Calculated properties

formula, system, theory, remark, result
atomic H adsorbed on Ru(10-15), -, rev-vdW-DF2, -, "net charge of the adsorbed species by Bader analysis -0.28 e; work-function difference between the surface with and without the adsorbate, one adsorbate per 1.35 nm² 0.10 eV; ω_max of the adsorbate (harmonic) 1297 1/cm"
CHCHCHCHCHCO on the (111) surface of rhodium, -, rev-vdW-DF2, -, "net charge of the adsorbed species by Bader analysis -0.67 e; work-function difference between the surface with and without the adsorbate, one adsorbate per 1.01 nm² -0.75 eV; ω_max of the adsorbate (harmonic) 3027 1/cm"
CH₃CH₂OH adsorbed on the Mo(110) surface precovered with 5.3 × 10^14 Br atoms/cm², 1.12 nm² cell, rev-vdW-DF2, "the layer rearranges into a higher form than its reference, and a lower one may exist", net charge of the adsorbed species by Bader analysis 0.01 e; ΔΦ_ads -0.62 eV; ω_max of the adsorbate (harmonic) 3532 1/cm
Si(NCO)₄ on clean Cu(111), "coverage 1.14 per nm², intact", r2SCAN+rVV10, -, net charge of the adsorbed species by Bader partitioning -0.10 e; change in work function on adsorption (ΔΦ) -0.35 eV